derived from AMSET without the carriers' screening of phonons (r²SCAN's bands fitted to HSE06's, with spin-orbit coupling), and from the phonons' Boltzmann equation (r²SCAN+rVV10) run on tetragonal ordered Mg₀.₂Cd₀.₈Se [I4̄] finished: peak figure of merit with holes at 600 K for the lattice scaled from 300 K = 0.22
DFT (r2SCAN) run on rhombohedral Bi₂In₂Pb₂Te [R3̄m] finished: volume = 33.0 Å³ per atom
hybrid DFT (HSE06) run on Li4Al3Ge3Nb5O25 [P1] finished: calculated band gap = 3.33 eV
r²SCAN+U run on Cu2MgTiO4 [P2/m], temperature: 300 finished: lattice thermal conductivity along c at 300 K by the Boltzmann equation in r2SCAN+U = 12.61 W/(m K)
isotropic Eliashberg theory in r²SCAN run on hexagonal B₅CMg₃ [P6̄2m] finished: superconducting temperature by isotropic Eliashberg theory = 1.6 K
Meep, on r²SCAN with the gap of HSE06 run on rhombohedral GaMg₃N₃ [R3m] finished: wire-grid extinction ratio at 193 nm = 36.9 dB, wire-grid transmittance at 193 nm = 26 %
r²SCAN+rVV10 run on monoclinic Ba₃P [C2/m] (remark: the magnetic order is undecided) finished: net moment = 0.25 μB per atom
DFT (r2SCAN) run on tetragonal CaKO₈ReW [I4̄] finished: volume = 14.6 Å³ per atom
DFT (r2SCAN) run on monoclinic GaN₃W [Cc], (010) surface plane finished: ionization potential = 4.96 eV
DFT (r2SCAN) run on orthorhombic MgO₃Zn₂ [Imm2] finished: energy of formation = -2.04 eV per atom
DD-r²SCANH with spin-orbit coupling run on monoclinic GeS₄Tl₂ [P2₁/c] finished: excess of the least direct gap over the band gap by DD-r2SCANH = 0.00 eV
DFT (r2SCAN) run on Sn2As5 [C2/m] finished: bulk modulus = 28 GPa
r²SCAN+rVV10 run on orthorhombic AsCsSb [Fmmm] finished: density = 4.02 g/cm³, energy above competing phases = 99 meV/atom, cohesive energy = 2.59 eV/atom
r²SCAN+U run on rhombohedral LiMoO₂ [R3̄m] finished: bulk modulus = 101 GPa
hybrid DFT (HSE06) run on orthorhombic Ca₂Hf₂O₇Sr [Cmc2₁] finished: calculated least direct gap = 6.04 eV, density = 6.41 g/cm³, energy above competing phases = 18 meV/atom
DFT (r2SCAN) run on tetragonal AcBaH₄ [P4/mmm] finished: spin polarisation of the current, negative for the minority spin = 11 %, lowest plasma frequency of any direction = 3.31 eV, highest plasma frequency of any direction = 3.37 eV, resistivity times mean free path = 23.3 10⁻¹⁶ Ω m², resistivity times mean free path, along the best axis = 22.8 10⁻¹⁶ Ω m², resistivity times mean free path, along the worst axis = 24.4 10⁻¹⁶ Ω m²
r²SCAN+U run on triclinic FeMoO₄ [P1̄] finished: density = 5.33 g/cm³, energy above competing phases = 6 meV/atom [lab value: FeMoO4 (β (MnMoO4 type, monoclinic), C2/m): density = 4.368 g/cm³ (X-ray density)]
r²SCAN+rVV10 run on monoclinic In₄S₂Se₃ [C2/m], (203̄) surface plane finished: surface energy = 0.31 J/m²
DFT (r2SCAN) run on hexagonal Ag₃Au₂Rb [P6/mmm], (101̄0) surface plane finished: work function = 2.51 eV
DFT (PBEsol) run on monoclinic MoO2 [P21/c] finished: energy of formation = -2.02 eV per atom [lab value: formation enthalpy = -588.9 kJ/mol (298 K)]
DFT (r2SCAN) run on cubic AlP finished: electronic permittivity by r2SCAN = 7.33 [lab value: electronic permittivity = 7.5 (300 K)]
hybrid DFT (HSE06) run on c-N₄Zr₃ finished: calculated band gap = 1.56 eV [lab value: band gap = 1.6 eV (cubic Th3P4 type, direct; spectroscopy combined with theory, soft X-ray spectroscopy)]
DFT (r2SCAN) run on trigonal AlAsGe₂Si₂ [P3m1], temperature: 300 finished: lattice thermal conductivity along c at 300 K by the Boltzmann equation in r2SCAN = 64.23 W/(m K), rise in the lattice thermal conductivity in r2SCAN at 300 K with one isotope of each element = 22.4 %
hybrid DFT (HSE06) run on hexagonal CSY₂ [P6₃/mmc] finished: energy of formation = -1.45 eV per atom